DFT results

Crystal & Space group & System & Functional & net unpaired spin inside the atomic Voronoi polyhedron [electrons] \\
\hline
monoclinic HfO2 & P21/c & W on Hf's site next to Y on Hf's site, charge -1, spin 1, about C1 symmetry, nucleus: Hf with 7 O at 2.05 to 2.25 Å, 3.41 Å from the atom with the most spin & r2SCAN on HSE06 geometries & 0.006 \\
3C-SiC & F-43m & W on Si's site, 3C polytype, charge +1, spin 1/2, about D2d symmetry, nucleus: Si with 4 C at 1.88 to 1.89 Å, 6.18 Å from the atom with the most spin, mean of 8 alike & DD-PBE0 on HSE06 geometries & 0.001 \\